Calculated properties

| Formula | Case | Functional | Remark | Gallium-69 contact hyperfine constant [MHz] | ⁶⁹Ga anisotropic hyperfine parameter b (A∥ = a + 2b) [MHz] |
|---|---|---|---|---|---|
| GaN | In–Mn complex (In_Ga–Mn_Ga), charge +1, spin 3/2, about C1 symmetry, nucleus: Ga with 4 N at 1.93 to 1.97 Å, 3.21 Å from the atom with the most spin | r2SCAN on HSE06 geometries | the isotropic part lacks core polarization; in a test radical the isotropic part was over 25% off the all-electron value | 29.3 | 2.02 |